Computed values

compound, space group, case, method, remark, result
Mg₂TaN₃, C2/c, -, mBEEF, -, E_f -1.27 eV atom⁻¹
Li₄IrO₄, I4/m, -, PBEsol+SOC, not the ground state, maximum local spin moment 1.497 μB; highest atom-resolved orbital moment m_L in absolute value 0.088 μB
HgCd3S3Te, P3m1, -, r2SCAN, -, E_f -0.55 eV atom⁻¹
Cd₅S₃SeTe, R3m, -, SevenNet-l3i5 (machine-learned potential), -, V/N 22.9 A^3/atom
SnHgSe₂, Cm, -, HSE06, -, calculated E_g 0.00 eV
Zr2PdSi2, Immm, +2% uniaxial strain along [010], r2SCAN, -, calculated E_g 0.00 eV
Pd₆CuIn₂, C2/m, -, PET-OMat-S (machine-learned potential), without LO-TO splitting, maximum zone-center phonon frequency (no LO-TO splitting) 187 cm-1
Ru₇Sn₃, C2/m, -, r²SCAN+SOC, -, density of electronic states g(E) within roughly 0.2 eV on either side of the Fermi level 1.058 states/eV per atom